Computed values

Calculations on a Cl atom (bonded to Cl; accepting an H bond from N) of intact adsorbed Cl2 on aminated monoclinic HfO<sub>2</sub>(001) slab with 3.8 NH<sub>2</sub> and 3.8 OH per nm², both in bridge sites (coverage 0.95 × 10¹⁴ cm⁻²) with PBEsol ΔSCF on r2SCAN+rVV10 geometries (remark: its lab check passed, but had no case like this; the surface is metastable, as it has a lower form; at best metastable, as a reacted form is lower; a bond of the surface opens) yield a core-level Cl 2p3/2 binding energy (from the vacuum level of the adsorbate-free surface, calibrated to one measured line) of 202.04 eV.